* amorphous InGaZnO4 quenched at 270 K/ps, Ga atom (neighbours O at 1.84, 1.86, 1.87 and 1.88 Å; nearest metal Zn at 2.97 Å; 4.47 Å from the defect) at an O vacancy (charge +1; the missing O was bonded to 1 Ga and 2 Zn; nearest metals Ga at 1.6 Å, Zn at 2.0 Å, Zn at 2.4 Å, Ga at 2.7 Å and Ga at 2.7 Å): HSE06 on r2SCAN geometries (remark: a learned potential made the glass; this form is never the stable one in HSE06) N_s↑ − N_s↓ in the atom's PAW sphere 0.004 electrons, spin-up minus spin-down p occupancy of the atom's PAW sphere 0.004 electrons, d contribution to the atomic spin moment inside the PAW sphere 0.001 electrons
* a-InGaZnO (In:Ga:Zn = 1:3:2), In atom (neighbours O at 2.04, 2.13, 2.15 and 2.52 Å; nearest metal Ga at 2.92 Å; 2.04 Å from the defect) with the most spin in its sphere at an O vacancy (charge +1; the missing O was bonded to 2 In, 1 Ga and 1 Zn; nearest metals In at 2.0 Å, In at 2.0 Å, Ga at 2.2 Å, Zn at 2.5 Å and Zn at 3.6 Å): LAK on r2SCAN geometries (remark: a learned potential made the glass; this form is never the stable one in HSE06) N_s↑ − N_s↓ in the atom's PAW sphere 0.131 electrons, spin-up minus spin-down p occupancy of the atom's PAW sphere 0.080 electrons, d contribution to the atomic spin moment inside the PAW sphere 0.002 electrons
* a-InGaZnO (In:Ga:Zn = 1:4:1), In atom (neighbours O at 2.05, 2.11, 2.12, 2.15 and 2.28 Å; nearest metal Ga at 3.01 Å; 2.59 Å from the defect) at an O vacancy (charge +1; the missing O was bonded to 3 In and 1 Ga; nearest metals Ga at 1.9 Å, In at 2.3 Å, In at 2.6 Å, In at 2.6 Å and Ga at 3.2 Å): r²SCAN (remark: a learned potential made the glass; this form is never the stable one in HSE06) N_s↑ − N_s↓ in the atom's PAW sphere 0.004 electrons, spin-up minus spin-down p occupancy of the atom's PAW sphere 0.001 electrons, d contribution to the atomic spin moment inside the PAW sphere 0.001 electrons
* amorphous In-Ga-Zn oxide (In:Ga:Zn = 1:1:2), O atom (neighbours Ga at 1.81 Å (which has 3 O), Zn at 1.94 Å (4 O), Zn at 1.96 Å (4 O); 3.23 Å from the defect) at an O vacancy (charge +1; the missing O was bonded to 1 In, 1 Ga and 2 Zn; nearest metals Ga at 1.9 Å, Zn at 1.9 Å, In at 2.1 Å, Zn at 2.4 Å and In at 3.3 Å): r²SCAN (remark: a learned potential made the glass; it may ionize in a larger cell; this form is never the stable one in HSE06) N_s↑ − N_s↓ in the atom's PAW sphere 0.003 electrons, spin-up minus spin-down p occupancy of the atom's PAW sphere 0.063 electrons
* amorphous Ga-Zn oxide (Ga:Zn = 1:1), O atom (neighbours Ga at 1.85 Å (which has 4 O), Ga at 1.86 Å (3 O), Zn at 2.00 Å (5 O); 3.38 Å from the defect) at an O vacancy (charge +1; the missing O was bonded to 2 Ga and 2 Zn; nearest metals Zn at 1.9 Å, Ga at 2.0 Å, Ga at 2.5 Å, Zn at 2.6 Å and Zn at 3.1 Å): HSE06 on r2SCAN geometries (remark: a learned potential made the glass; this form is never the stable one in HSE06) N_s↑ − N_s↓ in the atom's PAW sphere 0.003 electrons, spin-up minus spin-down p occupancy of the atom's PAW sphere 0.048 electrons
* a-InGaZnO (In:Ga:Zn = 1:3:6), Ga atom (neighbours O at 1.82, 1.82 and 1.86 Å; nearest metal Ga at 2.63 Å; 2.13 Å from the defect) at an O vacancy (charge +1; the missing O was bonded to 2 Ga and 1 Zn; nearest metals Ga at 1.1 Å, Ga at 2.1 Å, Zn at 2.4 Å, Zn at 3.1 Å and Zn at 3.6 Å): HSE06 on r2SCAN geometries (remark: a learned potential made the glass; this form is never the stable one in HSE06) N_s↑ − N_s↓ in the atom's PAW sphere 0.041 electrons, spin-up minus spin-down p occupancy of the atom's PAW sphere 0.092 electrons, d contribution to the atomic spin moment inside the PAW sphere 0.020 electrons
* amorphous In-Zn oxide (In:Zn = 1:2), O atom (neighbours Zn at 1.94 Å (which has 4 O), Zn at 1.95 Å (4 O), Zn at 2.02 Å (4 O), In at 2.30 Å (4 O); 3.5 Å from the defect) at an O vacancy (charge +1; the missing O was bonded to 1 In and 3 Zn; nearest metals In at 2.2 Å, Zn at 2.4 Å, Zn at 2.5 Å, Zn at 2.6 Å and Zn at 3.3 Å): r²SCAN (remark: a learned potential made the glass; the structure isn't a minimum in HSE06; it may ionize in a larger cell; this form is never the stable one in HSE06) N_s↑ − N_s↓ in the atom's PAW sphere 0.007 electrons, spin-up minus spin-down p occupancy of the atom's PAW sphere 0.061 electrons
* amorphous Ga-Zn oxide (Ga:Zn = 1:5), Zn atom (neighbours O at 1.97, 1.98, 1.98 and 2.00 Å; nearest metal Zn at 2.79 Å; 3.03 Å from the defect) at interstitial H (charge 0; as H on metal; nearest metals Zn at 1.7 Å, Zn at 1.7 Å, Ga at 2.9 Å, Zn at 3.0 Å and Zn at 3.1 Å): r²SCAN (remark: a learned potential made the glass; the structure isn't a minimum in HSE06; this form is never the stable one in HSE06) N_s↑ − N_s↓ in the atom's PAW sphere -0.002 electrons, spin-up minus spin-down p occupancy of the atom's PAW sphere -0.001 electrons, d contribution to the atomic spin moment inside the PAW sphere 0.007 electrons
* amorphous In-Ga-Zn oxide (In:Ga:Zn = 1:1:4), In atom (neighbours O at 2.07, 2.12, 2.13, 2.16 and 2.29 Å; nearest metal Zn at 3.11 Å; 5.38 Å from the defect) at an O vacancy holding one H (charge 0; as H on metal; the missing O was bonded to 2 Ga and 2 Zn; nearest metals Zn at 1.4 Å, Ga at 1.9 Å, Ga at 2.3 Å, Zn at 2.6 Å and Zn at 3.0 Å): r²SCAN (remark: a learned potential made the glass; this form is never the stable one in HSE06) N_s↑ − N_s↓ in the atom's PAW sphere -0.001 electrons, spin-up minus spin-down p occupancy of the atom's PAW sphere -0.002 electrons, d contribution to the atomic spin moment inside the PAW sphere 0.000 electrons
* amorphous Ga2O3, O atom (neighbours Ga at 2.11 Å (which has 5 O), Ga at 2.13 Å (5 O), Ga at 2.24 Å (6 O); H at 0.979 Å; 0.98 Å from the defect) at interstitial H (charge 0; as a hydroxyl; nearest metals Ga at 2.2 Å, Ga at 2.6 Å, Ga at 2.7 Å, Ga at 2.7 Å and Ga at 2.7 Å): r²SCAN (remark: a learned potential made the glass; this form is never the stable one in HSE06) N_s↑ − N_s↓ in the atom's PAW sphere 0.004 electrons, spin-up minus spin-down p occupancy of the atom's PAW sphere 0.051 electrons